{"compound": "a-Si–Se–S (21 at.% Si, 21 at.% Se and 58 at.% S)", "method": "r2SCAN+rVV10", "remark": "a learned potential made the glass", "density [g/cm3]": 2.38}
{"compound": "amorphous boron aluminum oxide (Al/(B+Al) = 0.36)", "method": "r2SCAN+rVV10", "remark": "a learned potential made the glass", "density [g/cm3]": 2.265, "elastic modulus (E) [GPa]": 58.373, "average cation coordination number": 3.567, "mean bond length ⟨d⟩ [Å]": 1.568, "energy of formation [eV atom⁻¹]": -2.737}
{"compound": "a-SnZnSiGaOx (Sn:Zn:Si:Ga = 31:30:24:15)", "method": "r2SCAN+rVV10", "remark": "a learned potential made the glass", "density [g/cm3]": 5.06}
{"compound": "a-Ni–Si–N (51 at.% Ni, 21 at.% Si and 28 at.% N)", "method": "DFT-r2SCAN", "remark": "a learned potential made the glass; the alloy has partly unmixed", "density [g/cm3]": 6.18}
{"compound": "Co–Ni–B metallic glass (49 at.% Co, 35 at.% Ni and 16 at.% B)", "method": "DFT-r2SCAN", "remark": "a learned potential made the glass; some cells are partly ordered", "density [g/cm3]": 8.48}
{"compound": "a-Ga–As–Se–S (5 at.% Ga, 50 at.% As, 23.4 at.% Se and 21.6 at.% S)", "method": "a learned potential", "density [g/cm3]": 3.991, "number density (ρN) [atoms/nm³]": 36.225, "average coordination number": 2.626}
{"compound": "amorphous Al62P25Na13 oxide", "method": "r2SCAN+rVV10", "remark": "a learned potential made the glass", "density [g/cm3]": 2.71}
{"compound": "a-SiAlOx (Si:Al = 86:14)", "method": "a learned potential", "density [g/cm3]": 2.229, "number density (ρN) [atoms/nm³]": 66.889, "average cation coordination number": 4.002}